Simulation summary

Q: What does DFT-PBEsol give for the AlGaN2(11-20) surface (No. 156) (6.3 Å thick film)?
A: The mean distance to the nearest neighbour is 1.844 Å, the distance between the film's outermost nuclei is 4.827 Å and the shortest distance between two atoms is 1.797 Å.

Task: estimate the DFT-PBEsol result for the (001) surface of rock-salt CsCl (Fm-3m) (13.8 Å film).
Answer: mean distance to the nearest neighbour 3.403 Å, distance between the film's outermost nuclei 10.29 Å and shortest distance between two atoms 3.399 Å

Q: What does DFT (r2SCAN) give for the Cd3Th(0001) surface (No. 194) (4.9 Å thick film)?
A: The mean distance to the nearest neighbour is 3.065 Å, the distance between the film's outermost nuclei is 2.985 Å and the shortest distance between two atoms is 3.028 Å.

Q: What does DFT-PBE give for the (100) surface of HfSnO4 (Cmmm) (3.4 Å film)?
A: The mean distance to the nearest neighbour is 2.054 Å, the distance between the film's outermost nuclei is 2.545 Å and the shortest distance between two atoms is 2.053 Å.

Q: What does DFT-PBEsol give for the (10-10) surface of TaCu (R-3m) (5.6 Å film)?
A: The mean distance to the nearest neighbour is 2.642 Å, the distance between the film's outermost nuclei is 4.477 Å and the shortest distance between two atoms is 2.534 Å.

Task: estimate the DFT-PBEsol result for the Co2FeWP2(100) surface (No. 31) (7.2 Å thick film).
Answer: mean distance to the nearest neighbour 2.228 Å, distance between the film's outermost nuclei 5.679 Å and shortest distance between two atoms 2.152 Å

Q: What does DFT-PBEsol give for a (001)-oriented slab of nickel monosilicide (~11 Å thick, outermost Ni replaced by Pt)?
A: The mean distance to the nearest neighbour is 2.278 Å, the height between the outermost atoms is 10.20 Å and the distance from a replaced site to the nearest atom of the rest of the film is 2.386 Å.

Task: estimate the DFT-PBE result for the InAg(11-20) surface (No. 187) (9.7 Å thick film).
Answer: mean distance to the nearest neighbour 2.878 Å, distance between the film's outermost nuclei 8.534 Å and shortest distance between two atoms 2.840 Å

Task: estimate the DFT-PBE result for the Zn2SSe(11-20) surface (No. 156) (7.9 Å thick film).
Answer: mean distance to the nearest neighbour 2.335 Å, distance between the film's outermost nuclei 6.480 Å and shortest distance between two atoms 2.269 Å

Task: estimate the DFT (r2SCAN) result for the ZnHg4Te5(11-20) surface (No. 160) (4.5 Å thick film).
Answer: mean distance to the nearest neighbour 2.710 Å, distance between the film's outermost nuclei 2.898 Å and shortest distance between two atoms 2.571 Å

Q: What does DFT-PBE give for the hafnium nitride(10-10) surface (No. 194) (13.6 Å thick film)?
A: The mean distance to the nearest neighbour is 2.240 Å, the distance between the film's outermost nuclei is 12.32 Å and the shortest distance between two atoms is 2.185 Å.

Task: estimate the DFT-PBEsol result for the NiAs-type SnPt(11-20) surface (No. 194) (8.2 Å thick film).
Answer: mean distance to the nearest neighbour 2.673 Å, distance between the film's outermost nuclei 6.312 Å and shortest distance between two atoms 2.644 Å